InGaZnO₄ in P2/m, #10, tin-fluorine pair (Sn_Ga–Fᵢ), Ga and Zn ordered in rows, charge +1, spin 1/2, about Cs symmetry, nucleus: Zn with 4 O at 1.96 to 1.99 Å, 3.53 Å from the atom with the most spin, mean of 2 alike / HSE06 (remark: the isotropic part lacks core polarization) / principal component of A(⁶⁷Zn) with the smallest absolute value -7.22 MHz / intermediate-magnitude principal value of the ⁶⁷Zn hyperfine tensor -8.93 MHz / ⁶⁷Zn HFC tensor eigenvalue of greatest magnitude -10.7 MHz